Computed values

| Formula | Functional | Shortest C-Ru distance (adsorbate C, surface Ru) [angstrom] | Shortest O-Ru distance (adsorbate O, surface Ru) [angstrom] | Maximum C-C bond length within the adsorbate [angstrom] | r(C–O) within the adsorbate [angstrom] |
|---|---|---|---|---|---|
| CCHCHCHCH(C)O adsorbed on Ru(10-11) | rev-vdW-DF2 | 2.04 | 2.00 | 1.56 | 1.42 |